Crystal  Symmetry  Case  Theory  Remark  Result
Ce₂IrPtSi₂  Imm2  1/1 superlattice  PET-OMat-S (machine-learned potential)  -  formation energy -1.02 eV/atom
MgRu₂CoC  P4/mmm  -  LDA  -  density of states within about 0.4 eV of the Fermi level 1.006 states/eV per atom
ordered Ba₀.₅Sr₀.₅Sb₂  Pm  1/1 superlattice  HSE06  doubtful: it includes the strain energy of another functional's geometry  formation energy -0.80 eV/atom
ordered GeAs₀.₅P₀.₅  Aem2  2/2 superlattice  HSE06  -  computed band gap 0.00 eV